Computed values

DFT-LDA predicts that substitutional Cd on the Y site in fergusonite YNbO₄ (substituted fraction x = 1/4) (remark: doubtful: the moment doesn't fit the electron count, so bands are partly filled on this k-mesh) has a net spin moment of the cell of 0.688 μB and a largest spin moment on one atom of 0.037 μB. GGA-PBEsol gives a neutral As vacancy in CaGa₂As₂O₇ in No. 155 (36-atom simulation cell) a net spin moment of the cell of 3 μB and a largest spin moment on one atom of 0.540 μB. SCAN gives Zr₃GeO₈ in No. 215 (remark: doubtful: it includes the strain energy of another functional's geometry) an energy of formation of -3.36 eV/atom. PBEsol+DMFT gives substitutional Au on the Pt site in MnPt₂Ag in No. 10 (substituted fraction x = 1/16) a largest lasting moment of a d shell in the paramagnet of 3.931 μB and a largest instantaneous moment of a d shell of 4.038 μB. GGA-PBEsol gives a neutral Pt antisite on the S site (site 5 of 5) in Sn₂Pt₂S₇Te in No. 8 (24-atom simulation cell) a calculated widest gap near the Fermi level of 0.583 eV and a calculated gap between filled and empty levels of 0.583 eV. r²SCAN predicts that Ge substituting for In in Ba2In2O5 in C2/c (1 in 8) has a lattice constant a of 10.57 Å, a lattice constant b of 5.908 Å, a lattice constant c of 10.47 Å and a change in volume per atom of 0.069 %. DSH predicts that a neutral Bi antisite on the Cu site in Cs₅CuBi₂ in No. 166 (32-atom simulation cell) has a net spin moment of the cell of 2 μB and a largest spin moment on one atom of 0.410 μB. GGA-PBEsol gives SrMg₅P₄ in No. 164 an elastic constant C13 of 31.28 GPa, an elastic constant C33 of 102.0 GPa, an elastic constant C44 of 38.05 GPa, a Poisson's ratio (Hill average) of 0.261, a longitudinal speed of sound in a polycrystal of 6.340 km/s and a transverse speed of sound in a polycrystal of 3.604 km/s. r²SCAN predicts that LaNi2In in P63/mmc has a density of states within about 0.2 eV of the Fermi level of 0.673 states/eV per atom. DFT-LDA predicts that a (0 0 1)-oriented surface of lacunar spinel Ti₄GaS₈ (slab thickness = 14.8 Å) has a density of states within about 0.2 eV of the Fermi level of 0.691 states/eV per atom. PBE0 predicts that Nb substituting for Sn in Cu2ZnSnS4 in Pmn21 (1 in 4) has a calculated gap between filled and empty levels of 1.763 eV, a net spin moment of the cell of 1 μB and a largest spin moment on one atom of 0.675 μB. AM05 gives Li substituting for Cu in Sr2Cu2Zn in C2/m (1 in 14) a density of states within about 0.4 eV of the Fermi level of 0.558 states/eV per atom. r²SCAN gives a neutral Ge vacancy (site 1 of 2) in Pt2GeSi in Pmc21 (32-atom cell) a density of states within about 0.4 eV of the Fermi level of 0.249 states/eV per atom. r²SCAN predicts that substitutional Li on the Mg site (12-fold site) in Mg₂ScCu in No. 12 (substituted fraction x = 1/16) has a density of states within about 0.4 eV of the Fermi level of 0.639 states/eV per atom. r²SCAN gives a (1 0 0)-oriented surface of BaIrRhP₂ in No. 119 (slab thickness = 5.9 Å) (remark: doubtful: the cells may differ in a second way, such as a distortion that only some of them made, so their differences needn't come from the stated change) a surface energy of 1.13 J/m2. PET-OMat-S (machine-learned potential) predicts that substitutional Ca on the Cr site in TiCr₂ in No. 227 (substituted fraction x = 1/16) has a substitution energy of 4.87 eV. GGA-PBEsol gives a neutral H interstitial in ScHf3Ir12 in P4/mmm (32-atom cell) a density of states within about 0.4 eV of the Fermi level of 0.762 states/eV per atom. DD-RSH-CAM+SOC predicts that BaCaS2 in P63/mmc has a calculated widest gap near the Fermi level of 3.677 eV and a calculated gap between filled and empty levels of 3.677 eV. HSE predicts that substitutional Hf on the La site (19-fold site) in La₂Ti₂SiO₉ in No. 12 (substituted fraction x = 1/4) (remark: doubtful) has a net spin moment of the cell of 0.000 μB and a largest spin moment on one atom of 0.366 μB. r2SCAN+rVV10 gives substitutional Te on the Se site (4-fold site) in Bi₂Se₃O₁₀ in No. 15 (substituted fraction x = 1/6) a substitution energy of 0.17 eV. HSE predicts that a neutral Ti vacancy (15-fold site) in Ti7Nb3Ga3Sb3 in P-62m (32-atom cell, from the pure elements) (remark: doubtful: it includes the strain energy of another functional's geometry) has a defect formation energy of 1.74 eV. PET-OMat-S (machine-learned potential) predicts that TaNbCrFe in No. 99 has a bulk modulus of 199 GPa. HISS predicts that a slab model of the (010) surface of SrWO₄ (film thickness ~12 Å, plane indexed on the ordered lattice, S replacing the outermost O atoms) has an electron affinity of 4.05 eV. r2SCAN+rVV10 predicts that a (112̄0)-oriented surface of MgNi₂In₄ in No. 166 (slab thickness = 10.7 Å) has a surface energy of 1.11 J/m2.